Computed values

Within GW (G0W0 from HSE06), Cl2FPb (space group I4/mmm, no. 139) is found to have a theoretical band gap Eg of 2.7 eV. chalcopyrite ZnSnP2 (space group I-42d) (+3% biaxial strain in the (110) plane, other dimensions held) was studied in HSE06, where its theoretical band gap Eg equals 1.3 eV. As measured, unstrained ZnSnP2 (I-42d) has a band gap of 1.66 eV (298 K, direct).